{"compound": "BaCuScTe3", "space_group": "Cmcm, #63", "method": "HSEsol", "volume per atom [Å³ per atom]": 28.4}